Calculations on a neutral vacant hafnium site (next to 6 N) in cubic Hf<sub>4</sub>CN<sub>3</sub> in Pm-3m (periodic cell with 32 atoms) with vdW-DF yield a DOS within ~0.4 eV of E<sub>F</sub> of 0.222 states/eV per atom.

With PBEsol+D3(BJ), we obtain for a sheet of BiSbSeTe2 in C2/m (1 layer) an E<sub>vac</sub> − E<sub>VBM</sub> of 5.13 eV.

With DFT-PBE, we obtain for a (0 1 0) slab of orthorhombic Mo<sub>2</sub>C in Pbcn (9.1 Å thick film) an E<sub>surf</sub> of 2.99 J/m2.

Calculations on a (1 1 1) slab of AuCu3-type YSn<sub>3</sub> in Pm-3m (5.4 Å thick film) with DFT (r2SCAN) yield an E<sub>surf</sub> of 0.55 J/m2.

With DFT-PBEsol, we obtain for a neutral vacant oxygen site in infinite-layer CaCuO<sub>2</sub> (32-atom supercell, elemental reference states) a defect formation energy of 2.48 eV.

With SCAN, we obtain for a (11-20) slab of rhombohedral ordered Ga<sub>0.75</sub>Al<sub>0.25</sub>P<sub>0.75</sub>As<sub>0.25</sub> in R3m (3.9 Å thick film) (remark: doubtful: it includes the strain energy of another functional's geometry) an E<sub>surf</sub> of 0.71 J/m2.

Calculations on hafnium-site niobium (site 2 of 2) in monoclinic ordered Hf<sub>0.8</sub>Ti<sub>0.2</sub>C in C2/m (1/12 substitution) with vdW-DF2 yield a DOS within ~0.4 eV of E<sub>F</sub> of 0.168 states/eV per atom.

With PET-OMat-S (machine-learned potential), we obtain for a (11-20) slab of rhombohedral ordered Ga<sub>0.6</sub>Al<sub>0.4</sub>P<sub>0.6</sub>As<sub>0.4</sub> in R3m (5.8 Å thick film) an E<sub>surf</sub> of 0.75 J/m2.

With DFT (r2SCAN), we obtain for a neutral aluminum-on-copper antisite defect (next to 7 Al and 4 Cu) in monoclinic AgCu<sub>4</sub>Al<sub>5</sub> in Cm (30-atom supercell, elemental reference states) (remark: doubtful: it includes the strain energy of another functional's geometry) a defect formation energy of 1.09 eV.

Calculations on a neutral Cl vacancy in a sheet of CdCl2 (36-atom cell) with DFT-PBE (remark: doubtful) yield an E<sub>vac</sub> − E<sub>VBM</sub> of 5.24 eV.

Calculations on RhO2 in P42/mnm with DFT-PBEsol yield a DOS within ~0.4 eV of E<sub>F</sub> of 0.597 states/eV per atom.

Calculations on a freestanding sheet of ordered In<sub>0.5</sub>Ga<sub>0.5</sub>Se with DFT-PBEsol yield a calculated band gap E<sub>g</sub> of 1.34 eV.

Calculations on the (11-20) surface of NbVC in P3m1 (7.6 Å film) with DFT (LDA) yield a workfunction of 3.26 eV.

With DFT-PBE, we obtain for a (0 1 0) slab of orthorhombic GaAl<sub>2</sub>AsSb<sub>2</sub> in Imm2 (12.7 Å thick film) an EA of 4.26 eV.

Calculations on a (1 0 0) slab of MnP-type NiSi (10.2 Å thick film) with DFT (LDA) (remark: doubtful: it includes the strain energy of another functional's geometry) yield an E<sub>surf</sub> of 2.65 J/m2.

With SevenNet-l3i5 (machine-learned potential), we obtain for a (11-20) slab of rhombohedral NiCoSi<sub>4</sub> in R-3m (7.6 Å thick film) an E<sub>surf</sub> of 1.42 J/m2.